Simulation summary

Crystal & Symmetry & Case & Method & Remark & Result \\
\hline
Si4O5N2 in non-crystalline form & - & one Kr atom, one amorphous cell, at its Si7N3O4 ring bottleneck, nearest atom 2.1 Å from the center in the gas-free matrix, minimum penetrant–matrix distance Kr–O 2.56 Å & r2SCAN+rVV10 & not checked against measurements; a learned potential made the glass & barrier to permeation (highest point of the easiest path through the glass, relative to the free gas) 3.49 eV; barrier to diffusion (highest point of the easiest path through the glass, relative to the lowest site) 3.36 eV; zero-point correction to the barrier to permeation 0.02 eV \\
an O vacancy near the interface of amorphous HfO2 on amorphous Al2O3 & - & 1.9 Å into the amorphous Al2O3 from interface 2, at a site bonded to 3 Al + 1 Hf & HISS & one site in one model; a metastable level in HSE06; not converged with the cell's size; the same calculation in HSE06 missed its lab check & transition level above valence band of amorphous HfO2 (+1/0) 3.65 eV \\
Sr-Cu compound SrCu & P6_3/mmc & relaxed using the r2SCAN functional & r2SCAN & without dispersion, so weakly bound layers or chains may lie too far apart & mean Fermi velocity 6.32 ×10⁵ m/s \\
gaseous MoCl2Br2⁻ & - & anion of: dibromodichloromolybdenum & ωB97M-V//ωB97X-D3(BJ) & - & ground-state spin multiplicity 4 \\
bare W(110) slab & - & reaction Mo(NMe2)4 → C8H23MoN4* + H* (by C-H scission; Mo(NMe2)4 = tetrakis(dimethylamido)molybdenum), 1.13 nm² supercell & r2SCAN+rVV10 & other bonds change too & Bader charge of the reacting W atom at the transition state 0.19 e; Bader charge of the reacting C atom at the transition state 0.10 e; Bader charge of the reacting H atom at the transition state -0.10 e \\
bare a-Al2O3 & - & reaction O-[C4H12NSi]* + HfCl4 → O-HfCl3* + [C4H12NSi]Cl* at a full inhibitor layer of (dimethylamino)trimethylsilane (bound by SiMe3(NMe2) → SiC4H12N* + CH3*; 0.9 per nm²), 10 Pa gas pressure, 1.11 nm² cell & transition-state theory on r2SCAN+rVV10 & not checked against measurements; from a constrained structure, not a true saddle; one patch of a glass that a learned potential made; the product can fall back, so it assumes a further step that takes 1 s; with estimated vibrations & log10 of the net rate per site in s⁻¹, ignoring competing reactions (150 °C) -16.4; log10 of the net rate per site in s⁻¹, ignoring competing reactions (250 °C) -10.8; log10 of the net rate per site in s⁻¹, ignoring competing reactions (350 °C) -8.4 \\
amorphous In-Ga-O with In:Ga = 1:5 & - & H atom (neighbours Ga at 1.57 Å (which has 3 O), Ga at 1.76 Å (4 O); nearest O at 2.29 and 2.52 Å) at an O vacancy holding one H (charge 0; as H on metal; the missing O was bonded to 3 Ga; nearest metals Ga at 1.7 Å, Ga at 1.8 Å, Ga at 2.2 Å, Ga at 3.4 Å and Ga at 3.5 Å) & HSE06 on r2SCAN geometries & a learned potential made the glass; it may ionize in a larger cell; this form is never the stable one in HSE06 & net s spin on the atom (in its PAW sphere) 0.003 electrons \\
SiO2 on Si(001) under 1.5% biaxial tension & - & Si atom (bonded to 1 O at 1.66 Å and 2 Si at 2.30 to 2.34 Å; 1.4 Å from the defect's centre; 0.9 Å into the Si from the interface) at an O vacancy (charge 0; 0.3 Å into the Si from the interface) in a stack & PBEsol ΔSCF on HSE06 geometries & atoms' shifts narrowly missed their lab check; one small model of the interface; the frozen core made Si's shifts 12% too large in test molecules & core-level Si 2p binding-energy shift (relative to the mean line inside the Si without the defect) 0.75 eV; initial-state part of the Si 2p shift (relative to the mean line inside the Si without the defect) 0.55 eV; final-state (screening) part of the Si 2p shift (relative to the mean line inside the Si without the defect) 0.20 eV \\
reaction of PO(OH)2-OSi(OH)3 (phosphosilicate glass model cluster) with H3PO4 in water to break the P–O bond & - & explicit solvation by 3 extra waters, 1 molar etchant, direct channel, not via an adduct & r2SCAN-D4/SMD//B3LYP-D4 & this method missed its lab check & Gibbs energy barrier at 25 °C (largest rise from the reactants or any minimum reached first) 146.4 kJ/mol; log10 of the Eyring rate per bond in s⁻¹ (25 °C, 1 mol/L of etchant) -12.9 \\
germanium (space group Fd-3m) substitutionally doped with gallium to 3.4×10²⁰ atoms/cm³ (0.781 atomic percent) & - & periodically repeated neutral dopants, lattice constants fixed at the undoped r2SCAN values, no SOC, L-point conduction band edge & LAK on r2SCAN geometries & the same calculation in HSE06 missed its lab check & calculated change in the band gap on doping (between the host-like band edges) -0.027 eV \\
aqueous-phase hydrolysis of the Hf-O linkage by H3O⁺ in the Hf(OH)2F-OHf(OH)3 cluster representing HfO2 & - & 3 additional explicit water molecules, 1 M etchant, hydrolysis & PBE0-D3(BJ)/SMD//B3LYP-D4 & this method missed its lab check; the metal has fewer neighbors than in many solids, so may react far more easily than its film; the metal may hold too few waters; ωB97M-V's barriers on metals are below measured ones; forms with a further bridge, which can be much lower, were left out & Gibbs energy barrier at 25 °C (largest rise from the reactants or any minimum reached first) 57.1 kJ/mol; log10 of the Eyring rate per bond in s⁻¹ (25 °C, 1 mol/L of etchant) 2.8 \\
pair of neutral Te and Bi atoms in vacuum & - & state: lowest found, energy reference: free atoms & scalar-relativistic r2SCAN & not checked against measurements; lacks spin-orbit coupling, which matters here & interaction energy (2 Å apart) 4.067 eV; interaction energy (2.2 Å apart) -0.261 eV; interaction energy (2.4 Å apart) -2.036 eV \\